Computed values

compound & symmetry & theory & bulk modulus [GPa] \\
\hline
lautite (CuAsS) & - & DFT (PBEsol) & 79 \\
Cu$_2$MnSiSe$_4$ & I$\bar{4}$2m & DFT-LDA & 78 \\
RbAuS & Cmcm & r2SCAN meta-GGA & 17 \\
SrRuGa & P4/nmm & MACE-MPA-0 (machine-learned potential) & 24 \\
Sc$_4$InN$_5$ & I4/m & DFT (PBEsol) & 205 \\
Hf$_3$Pt$_2$Au & P4/mmm & DFT (PBEsol) & 182 \\
Mg$_2$HgZnTe$_3$S & Cm & DFT (PBEsol) & 44 \\
LaPd$_4$In$_2$ & I4/mmm & PET-MAD-S 1.6 (machine-learned potential) & 107 \\